Computed values

| crystal | space group | case | method | remark | result |
|---|---|---|---|---|---|
| hexagonal Ba<sub>6</sub>CdBiSb | P-6 | - | r2SCAN+D3(BJ) | - | density of states N(E) averaged over approximately E<sub>F</sub> ± 0.2 eV 0.517 states/eV per atom |
| tetragonal AgSe | I4/m | -2.4% uniaxial strain parallel to [001] | LDA | - | density of states N(E) averaged over approximately E<sub>F</sub> ± 0.2 eV 0.335 states/eV per atom |
| tetragonal Ti<sub>4</sub>Mn<sub>3</sub>Fe | P4/mmm | biaxially strained by +3% in the (100) plane | LAK | - | density of states N(E) averaged over approximately E<sub>F</sub> ± 0.2 eV 1.058 states/eV per atom |
| orthorhombic TiNi<sub>2</sub> | Immm | - | AM05 | doubtful: it relaxed to a cell whose proportions differ from the given one's by over 8% | density of states N(E) averaged over approximately E<sub>F</sub> ± 0.2 eV 0.812 states/eV per atom; mean Fermi speed 2.854 10⁵ m/s |
| rhombohedral V<sub>6</sub>C<sub>3</sub>O | R3 | - | GGA-PBEsol | - | density of states N(E) averaged over approximately E<sub>F</sub> ± 0.2 eV 0.518 states/eV per atom |
| orthorhombic LaWO<sub>4</sub> | Cmmm | - | r²SCAN | - | density of states N(E) averaged over approximately E<sub>F</sub> ± 0.2 eV 0.394 states/eV per atom; Hill-averaged shear modulus G<sub>H</sub> 51.50 GPa; Young's modulus (Voigt–Reuss–Hill average) 140.6 GPa; Poisson's ratio (Voigt–Reuss–Hill average) 0.365; longitudinal acoustic velocity (polycrystalline average) 5.724 km/s; polycrystalline transverse sound velocity 2.636 km/s |
| trigonal indium suboxide (In<sub>2</sub>O) | P-3m1 | - | GGA-PBEsol | - | density of states N(E) averaged over approximately E<sub>F</sub> ± 0.2 eV 0.201 states/eV per atom; mean Fermi speed 6.702 10⁵ m/s; elastic stiffness constant C<sub>11</sub> 81.86 GPa; elastic stiffness constant C<sub>12</sub> 28.25 GPa; elastic stiffness constant C<sub>13</sub> 15.72 GPa; elastic stiffness constant C<sub>33</sub> 37.75 GPa |
| rock salt titanium carbide | Fm-3m | - | MS-B86bl | - | density of states N(E) averaged over approximately E<sub>F</sub> ± 0.2 eV 0.134 states/eV per atom |
| orthorhombic In<sub>3</sub>As<sub>2</sub>Sb | Immm | +3% biaxial (001) strain at constant perpendicular cell length | GGA-PBEsol | - | density of states N(E) averaged over approximately E<sub>F</sub> ± 0.2 eV 0.594 states/eV per atom; strain energy 17.69 meV per atom; ⟨σ<sub>∥</sub>⟩ (tension positive) 3.598 GPa |
| hexagonal RhCu<sub>7</sub> | P-6m2 | external pressure of 10 GPa | GGA-PBEsol | - | density of states N(E) averaged over approximately E<sub>F</sub> ± 0.2 eV 0.386 states/eV per atom |
| rhombohedral GeTiSe<sub>3</sub> | R-3 | external pressure of 3 GPa | rev-vdW-DF2 | - | density of states N(E) averaged over approximately E<sub>F</sub> ± 0.2 eV 0.530 states/eV per atom; maximum local spin moment 0.000 μ_B |
| cubic gold diantimonide (AuSb<sub>2</sub>) | Fm-3m | using the AuAl<sub>2</sub> cell parameters | GGA-PBEsol | - | density of states N(E) averaged over approximately E<sub>F</sub> ± 0.2 eV 0.474 states/eV per atom; mean Fermi speed 9.589 10⁵ m/s; elastic stiffness constant C<sub>11</sub> 359.2 GPa; elastic stiffness constant C<sub>12</sub> 366.2 GPa; elastic stiffness constant C<sub>44</sub> -24.82 GPa |